Simulation summary

AMSET without the carriers' screening of phonons (r2SCAN's bands fitted to HSE06's, with spin-orbit coupling) predicts that orthorhombic ZnAlSbTe [Pmn2$_{1}$, orthorhombic] (temperature: 600, bands: hse06, carriers: holes, doping: 19) has a μ$_{p}$ at 600 K from AMSET of 59 cm2/V·s, an AMSET hole mobility along the second-best axis at 600 K of 56 cm2/V·s, a Fröhlich scattering fraction for holes in the impurity-free crystal at 600 K of 92 %, a hole POP scattering rate at 600 K (undoped crystal) of 58.8 per ps, a μ$_{p}$ from AMSET at 600 K and 10¹⁹ holes/cm³ of 43 cm2/V·s and a hole conductivity σ$_{p}$ from AMSET (10¹⁹ holes/cm³, 600 K) of 68 S/cm.
AMSET, without screening, in r2SCAN with spin-orbit coupling predicts that orthorhombic ZnSnN2 [Pna21] (temperature: 600, carriers: holes, doping: 19) has a μ$_{p}$ at 600 K from AMSET of 9 cm2/V·s, an AMSET-predicted Seebeck coefficient α at n$_{h}$ = 10¹⁹ cm⁻³ and T = 600 K of 481 μV/K and a (S²σ)_max for hole doping (AMSET, T = 600 K) of 16.2 μW/(cm K²).
AMSET without the carriers' screening of phonons (r2SCAN's bands fitted to HSE06's, with spin-orbit coupling) gives β-CdP2 [P43212] a μ$_{p}$ at 600 K from AMSET of 19 cm2/V·s, a (S²σ)_max for hole doping (AMSET, T = 600 K) of 19.8 μW/(cm K²), an AMSET-predicted Seebeck coefficient α at n$_{h}$ = 10¹⁹ cm⁻³ and T = 600 K of 483 μV/K, a dimensionless figure of merit at 600 K, optimized over hole concentration, for an assumed phonon thermal conductivity of 0.85, an AMSET hole mobility along the second-best axis at 600 K of 14 cm2/V·s and a hole POP scattering rate at 600 K (undoped crystal) of 78.4 per ps.
AMSET without the carriers' screening of phonons (r2SCAN's bands fitted to HSE06's, with spin-orbit coupling) gives triclinic Ge$_{8}$Se$_{7}$S [P$\bar{1}$, triclinic] a μ$_{p}$ at 600 K from AMSET of 15 cm2/V·s, a (S²σ)_max for hole doping (AMSET, T = 600 K) of 14.4 μW/(cm K²), an AMSET-predicted Seebeck coefficient α at n$_{h}$ = 10¹⁹ cm⁻³ and T = 600 K of 431 μV/K, a dimensionless figure of merit at 600 K, optimized over hole concentration, for an assumed phonon thermal conductivity of 0.60, an AMSET hole mobility along the second-best axis at 600 K of 13 cm2/V·s and a hole POP scattering rate at 600 K (undoped crystal) of 106.3 per ps.
AMSET without the carriers' screening of phonons (r2SCAN's bands fitted to HSE06's, with spin-orbit coupling) gives orthorhombic MgZnS$_{2}$ [Pna2$_{1}$, orthorhombic] (temperature: 600, bands: hse06, carriers: holes, doping: 19) a μ$_{p}$ at 600 K from AMSET of 3 cm2/V·s, an AMSET hole mobility along the second-best axis at 600 K of 4 cm2/V·s, a Fröhlich scattering fraction for holes in the impurity-free crystal at 600 K of 93 %, a hole POP scattering rate at 600 K (undoped crystal) of 289.9 per ps, a μ$_{p}$ from AMSET at 600 K and 10¹⁹ holes/cm³ of 3 cm2/V·s and a hole conductivity σ$_{p}$ from AMSET (10¹⁹ holes/cm³, 600 K) of 5 S/cm.
AMSET without the carriers' screening of phonons (r2SCAN's bands fitted to HSE06's, with spin-orbit coupling) gives tetragonal BeCdGe$_{2}$P$_{4}$ [I$\bar{4}$, tetragonal] a μ$_{p}$ at 600 K from AMSET of 120 cm2/V·s, a (S²σ)_max for hole doping (AMSET, T = 600 K) of 43.1 μW/(cm K²), an AMSET-predicted Seebeck coefficient α at n$_{h}$ = 10¹⁹ cm⁻³ and T = 600 K of 393 μV/K, a dimensionless figure of merit at 600 K, optimized over hole concentration, for an assumed phonon thermal conductivity of 1.21, an AMSET hole mobility along the second-best axis at 600 K of 125 cm2/V·s and a hole POP scattering rate at 600 K (undoped crystal) of 26.9 per ps.
AMSET without the carriers' screening of phonons (r2SCAN's bands fitted to HSE06's, with spin-orbit coupling) predicts that orthorhombic BaAu$_{2}$P$_{4}$ [Fddd, orthorhombic] has a μ$_{p}$ at 600 K from AMSET of 40 cm2/V·s, an AMSET-predicted Seebeck coefficient α at n$_{h}$ = 10¹⁹ cm⁻³ and T = 600 K of 400 μV/K, an AMSET hole mobility along the second-best axis at 600 K of 44 cm2/V·s, a hole POP scattering rate at 600 K (undoped crystal) of 139.0 per ps, a Fröhlich scattering fraction for holes in the impurity-free crystal at 600 K of 94 % and an AMSET p-type PF_best/PF_worst at 600 K and the optimal doping for the best axis of 495.9.
AMSET without the carriers' screening of phonons (r2SCAN's bands fitted to HSE06's, with spin-orbit coupling) gives cubic RhSbTe [P2$_{1}$3, cubic] a μ$_{p}$ at 600 K from AMSET of 196 cm2/V·s, a (S²σ)_max for hole doping (AMSET, T = 600 K) of 129.4 μW/(cm K²), an AMSET-predicted Seebeck coefficient α at n$_{h}$ = 10¹⁹ cm⁻³ and T = 600 K of 427 μV/K, a dimensionless figure of merit at 600 K, optimized over hole concentration, for an assumed phonon thermal conductivity of 2.82, an AMSET hole mobility along the second-best axis at 600 K of 196 cm2/V·s and a hole POP scattering rate at 600 K (undoped crystal) of 23.2 per ps.